[PBEsol] L12 Pt3Fe (Pm-3m) (remark: not the ground state): mean density of states in a window of roughly ±0.2 eV centred on E_F = 1.107 states/eV per atom, average Fermi velocity = 3.042 10⁵ m/s, spin polarisation in the vicinity of the Fermi level = -36.42 %, highest spin moment of any atom = 3.268 μ_B [experiment: ordered moment 3.3 μB (Cu3Au type, for Fe, 0 K, saturation moment)]
[MACE-MPA-0 (machine-learned potential)] In2PSb (P3m1), -0.5% biaxial strain in the (0001) plane: atomic volume = 30.9 A^3/atom
[r2SCAN] Zr2AlC MAX phase: formation enthalpy = -0.78 eV per atom
[r2SCAN+D3(BJ)] AlB2N2P (Cm), +1% biaxial strain in the (001) plane: computed band gap = 0.53 eV